Calculated properties

DFT-PBE predicts that ordered Mo0.5W0.5O3 (#123) has a length of lattice vector a of 5.400 angstrom and a c of 3.818 angstrom.
DFT-PBE gives ordered In0.6Al0.4As0.2Sb0.8 (#8) a length of lattice vector a of 14.99 angstrom, a unit-cell parameter b of 4.489 angstrom and a c of 11.07 angstrom.
DFT-PBE predicts that ordered InSb0.25As0.75 (#215) has a length of lattice vector a of 6.306 angstrom.
DFT-PBE gives Cu2HgSiSe4 (#5) a length of lattice vector a of 8.088 angstrom, a unit-cell parameter b of 11.47 angstrom, a c of 5.719 angstrom, a crystal density of 5.942 g/cm³, a nearest-neighbor distance averaged over all atoms of 2.416 angstrom and an average distance from Hg to its 4 nearest neighbors of 2.692 angstrom. Experimentally, Cu2HgSiSe4 (wurtz-stannite, Pmn21) has a density of 6.248 g/cm³ (300 K, X-ray).